First-principles data

- Ba5As2OS (space group Cmc2_1, no. 36): r²SCAN+rVV10 magnitude of the S quadrupole coupling constant 0.869 MHz, highest S NQR frequency 0.481 MHz
- Tl2BiScTe4 (space group P2/m): r²SCAN+rVV10 magnitude of the Sc quadrupole coupling constant 1.78 MHz, highest Sc NQR frequency 0.372 MHz
- LaMgNiGe2 (space group P4/nmm, no. 129): r2SCAN meta-GGA magnitude of the Mg quadrupole coupling constant 3.11 MHz, highest Mg NQR frequency 0.933 MHz, zz component of the Ni electric-field-gradient tensor in its principal axis system -2.06 ×10²¹ V/m², asymmetry parameter η of the Ni EFG tensor 0.00, magnitude of the Ni quadrupole coupling constant 8.06 MHz, highest Ni NQR frequency 4.03 MHz
- Yb2LuBiO6 (space group P2_1/c, no. 14): r2SCAN meta-GGA magnitude of the Bi quadrupole coupling constant 248 MHz, highest Bi NQR frequency 40.4 MHz
- Tl4Bi3SbSe8 (space group R-3m, no. 166): r²SCAN+rVV10 magnitude of the Sb quadrupole coupling constant 5.08 MHz, highest Sb NQR frequency 1.53 MHz
- Hf2CrZn (space group P4/mmm, no. 123): r2SCAN meta-GGA magnitude of the Cr quadrupole coupling constant 4.69 MHz, highest Cr NQR frequency 2.34 MHz, zz component of the Zn electric-field-gradient tensor in its principal axis system 0.37 ×10²¹ V/m², asymmetry parameter η of the Zn EFG tensor 0.00, magnitude of the Zn quadrupole coupling constant 1.08 MHz, highest Zn NQR frequency 0.324 MHz
- Ra4La2RuSbO12 (space group R-3m, no. 166): r2SCAN meta-GGA magnitude of the Ru quadrupole coupling constant 1.77 MHz, highest Ru NQR frequency 0.517 MHz, zz component of the Sb electric-field-gradient tensor in its principal axis system -0.161 ×10²¹ V/m², asymmetry parameter η of the Sb EFG tensor 0.19, magnitude of the Sb quadrupole coupling constant 2.12 MHz, highest Sb NQR frequency 0.631 MHz
- NaCuCl3 (space group P-1, no. 2): r²SCAN+U+rVV10 magnitude of the Cu quadrupole coupling constant 67.8 MHz, highest Cu NQR frequency 33.9 MHz
- GdBi2O4Br (space group P4/mmm, no. 123): r2SCAN meta-GGA magnitude of the Bi quadrupole coupling constant 221 MHz, highest Bi NQR frequency 36.8 MHz, zz component of the O electric-field-gradient tensor in its principal axis system 6.80 ×10²¹ V/m², asymmetry parameter η of the O EFG tensor 0.89, magnitude of the O quadrupole coupling constant 4.21 MHz, highest O NQR frequency 1.13 MHz
- SrAuScSe3 (space group Pnma, no. 62): r2SCAN meta-GGA magnitude of the Sc quadrupole coupling constant 7.47 MHz, highest Sc NQR frequency 1.54 MHz
- Rb2NaCaCl5 (space group Cmcm, no. 63): r²SCAN+rVV10 magnitude of the Na quadrupole coupling constant 0.976 MHz, highest Na NQR frequency 0.489 MHz, zz component of the Ca electric-field-gradient tensor in its principal axis system 1.77 ×10²¹ V/m², asymmetry parameter η of the Ca EFG tensor 0.58, magnitude of the Ca quadrupole coupling constant 1.75 MHz, highest Ca NQR frequency 0.361 MHz
- ordered Sr0.5Ca0.5PdSn2 (space group Amm2, no. 38): r2SCAN meta-GGA magnitude of the Ca quadrupole coupling constant 1.27 MHz, highest Ca NQR frequency 0.260 MHz
- C16H15BrN2O (space group P-1, no. 2): r²SCAN+rVV10 magnitude of the Br quadrupole coupling constant 546 MHz, highest Br NQR frequency 274 MHz
- Ca2Ni3Zn2 (space group C2/m): r2SCAN meta-GGA magnitude of the Zn quadrupole coupling constant 14.6 MHz, highest Zn NQR frequency 3.96 MHz
- BaHg3Sb (space group I4mm): r²SCAN+rVV10 magnitude of the Sb quadrupole coupling constant 230 MHz, highest Sb NQR frequency 69.1 MHz
- Sr2RuGaN (space group P4/mmm): r2SCAN meta-GGA magnitude of the Ru quadrupole coupling constant 203 MHz, highest Ru NQR frequency 60.9 MHz, zz component of the Ga electric-field-gradient tensor in its principal axis system -3.95 ×10²¹ V/m², asymmetry parameter η of the Ga EFG tensor 0.00, magnitude of the Ga quadrupole coupling constant 16.3 MHz, highest Ga NQR frequency 8.17 MHz
- Sc3Ru2Cu (space group P4/mmm, no. 123): r2SCAN meta-GGA magnitude of the Cu quadrupole coupling constant 16.0 MHz, highest Cu NQR frequency 8.02 MHz
- NaTlHfCl6 (space group P-31c, no. 163): r²SCAN+rVV10 magnitude of the Cl quadrupole coupling constant 13.2 MHz, highest Cl NQR frequency 6.68 MHz
- LaTiIr2Zn (space group I-4m2, no. 119): r2SCAN meta-GGA magnitude of the Ti quadrupole coupling constant 4.50 MHz, highest Ti NQR frequency 0.964 MHz, zz component of the Zn electric-field-gradient tensor in its principal axis system 0.96 ×10²¹ V/m², asymmetry parameter η of the Zn EFG tensor 0.00, magnitude of the Zn quadrupole coupling constant 2.84 MHz, highest Zn NQR frequency 0.853 MHz
- bismuth dioxide (BiO2) (space group I4_1/amd, no. 141): r2SCAN meta-GGA magnitude of the O quadrupole coupling constant 6.57 MHz, highest O NQR frequency 1.96 MHz
- LaMg2VN4 (space group Pmn21): r2SCAN meta-GGA magnitude of the Mg quadrupole coupling constant 3.74 MHz, highest Mg NQR frequency 1.01 MHz, zz component of the V electric-field-gradient tensor in its principal axis system -2.37 ×10²¹ V/m², asymmetry parameter η of the V EFG tensor 0.83, magnitude of the V quadrupole coupling constant 2.98 MHz, highest V NQR frequency 0.592 MHz
- La2ZnInSe5 (space group Cmc2_1, no. 36): r²SCAN+rVV10 magnitude of the In quadrupole coupling constant 55.5 MHz, highest In NQR frequency 9.24 MHz
- Sc2Cu2Sn (space group Cmmm, no. 65): r2SCAN meta-GGA magnitude of the Cu quadrupole coupling constant 33.6 MHz, highest Cu NQR frequency 18.6 MHz, zz component of the Sn electric-field-gradient tensor in its principal axis system 16.4 ×10²¹ V/m², asymmetry parameter η of the Sn EFG tensor 0.10
- TaV2Te6 (space group C2/m): r²SCAN+rVV10 magnitude of the V quadrupole coupling constant 4.93 MHz, highest V NQR frequency 1.02 MHz